| Compound | Symmetry | System | Theory | Remark | Volume [Å³ per atom] |
|---|---|---|---|---|---|
| RuIn3 | P42/mnm | -1.2% biaxial strain in the (110) plane | GGA-PBEsol | - | 21.7 |
| RhTi2 | I4/mmm | ε_biax = -3.6% in the (001) plane | AM05 | - | 14.3 |
| WZrS2Se2 | P3m1 | - | rVV10 | - | 22.0 |
| PtZnSrO4 | P2/m | - | r2SCAN+D3(BJ) | - | 13.6 |
| Cd2Mg3Se5 | I-4m2 | - | PET-MAD-S 1.6 (machine-learned potential) | - | 27.3 |
| Sc2SiTe | R-3m | - | GGA-PBEsol | doubtful: it relaxed to a cell whose proportions differ from the given one's by over 8% | 22.2 |
| AuNaS2 | Pmmm | - | PET-OMat-S (machine-learned potential) | - | 23.5 |
| Cs4I3F | Pm-3m | - | PET-OMAD-S (machine-learned potential) | - | 50.9 |